According to phonons alone in r2SCAN, at 300 K, Y₃PtAl₃Ge₂ (P6̄2m) has an electron MFP at 300 K from r²SCAN of 3.9 nm.

According to r2SCAN, from the optical spectrum, TmCoGe₂ (Cmcm) has an intraband plasma energy ħω_p of 4.79 eV.